First-principles data

Pd$_3$Al$_7$ (Im$\bar{3}$m) / r2SCAN meta-GGA / interband contribution to ε$_2$ at 0.5 eV 87 / interband contribution to ε$_2$ at 0.75 eV 44 / interband contribution to ε$_2$ at 1 eV 32 / interband contribution to ε$_2$ at 1.25 eV 20 / interband contribution to ε$_2$ at 1.5 eV 24 / interband contribution to ε$_2$ at 2 eV 26
PmTb3S6 (P21/m) / r2SCAN meta-GGA (remark: 4f levels left out) / energy above hull (E$_{hull}$) 0.0 meV per atom / mass density 5.67 g cm⁻³
CaPt$_2$GaGe (P4/nmm) / r2SCAN meta-GGA (remark: elastically unstable) / elastic constant C$_{11}$ 134 GPa / elastic constant C$_{12}$ 81.3 GPa / elastic constant C$_{13}$ 113 GPa / elastic constant C$_{33}$ 184 GPa / elastic constant C$_{44}$ 41.9 GPa / elastic constant C$_{66}$ -13.0 GPa
Pt$_5$GeSb (P4/mmm) / r2SCAN meta-GGA / average interband ε₂ between 800 and 2500 nm 26